DFT results

B2GP-PLYP-D3(BJ)//ωB97X-D3(BJ) gives the gas-phase dissociative ionization e⁻ + MoCl4(NEt2) → MoCl4 + NEt2⁺ (rearranged) + 2 e⁻ (remark: not checked against measurements) an E<sub>th</sub> (thermochemical, 0 K) of 7.25 eV. r²SCAN-D4//ωB97X-D3(BJ) predicts that the dissociative attachment of a free electron to CH<sub>3</sub>CHF<sub>2</sub> (gas phase, products CH<sub>3</sub>CF<sub>2</sub>⁻ and H) (parent molecule: 1,1-difluoroethane) (remark: not checked against measurements) has an E<sub>th</sub> (thermochemical, 0 K) of 3.53 eV. B2GP-PLYP-D3(BJ)//ωB97X-D3(BJ) gives dissociative ionization of gaseous Al(SiH3)Cl2 by electron impact to give AlCl2 + SiH3⁺ + 2 e⁻ (remark: not checked against measurements) an E<sub>th</sub> (thermochemical, 0 K) of 10.99 eV. B2GP-PLYP-D3(BJ)//ωB97X-D3(BJ) predicts that the gas-phase dissociative electron attachment e⁻ + BH(NMe2) → B(NMe2) + H⁻ (remark: not checked against measurements) has an E<sub>th</sub> (thermochemical, 0 K) of 2.51 eV. r²SCAN-D4//ωB97X-D3(BJ) gives the gas-phase dissociative ionization e⁻ + In(C5Me5)Me → InMe⁺ + C5Me5 + 2 e⁻ (remark: not checked against measurements) an E<sub>th</sub> (thermochemical, 0 K) of 8.26 eV. PBE0-D3(BJ)//ωB97X-D3(BJ) gives the dissociative attachment of a free electron to BH<sub>2</sub>(SiH<sub>3</sub>) (gas phase, products BH(SiH<sub>3</sub>)⁻ and H) (remark: not checked against measurements) an E<sub>th</sub> (thermochemical, 0 K) of 3.01 eV. CCSD(T)//ωB97X-D3(BJ) gives the gas-phase dissociative ionization e⁻ + GeCl2(NCMe) → GeCl2⁺ + MeCN + 2 e⁻ (NCMe: acetonitrile) (remark: not checked against measurements) an E<sub>th</sub> (thermochemical, 0 K) of 10.61 eV. B2GP-PLYP-D3(BJ)//ωB97X-D3(BJ) gives the PtBr(CO) + Br⁻ channel of DEA to gaseous PtBr<sub>2</sub>(CO) (remark: not checked against measurements) an E<sub>th</sub> (thermochemical, 0 K) of -0.99 eV. r²SCAN-D4//ωB97X-D3(BJ) predicts that the gas-phase dissociative electron attachment e⁻ + SiClBrI2 → SiBrI2⁻ + Cl (remark: not checked against measurements) has an E<sub>th</sub> (thermochemical, 0 K) of 1.20 eV. B2GP-PLYP-D3(BJ)//ωB97X-D3(BJ) gives the ionizing collision of an electron with a free TiCl<sub>2</sub>Br molecule producing TiClBr + Cl⁺ + 2e (remark: not checked against measurements) an E<sub>th</sub> (thermochemical, 0 K) of 17.34 eV. PBE0-D3(BJ)//ωB97X-D3(BJ) gives the gas-phase dissociative ionization e⁻ + C2F5 → C2F4⁺ + F + 2 e⁻ (parent molecule: pentafluoroethyl radical) (remark: not checked against measurements) an E<sub>th</sub> (thermochemical, 0 K) of 12.85 eV. CCSD(T)//ωB97X-D3(BJ) predicts that the gas-phase ion-pair formation e⁻ + MoCpH2 → MoH2⁺ (rearranged) + Cp⁻ + e⁻ (remark: not checked against measurements) has an E<sub>th</sub> (thermochemical, 0 K) of 8.80 eV.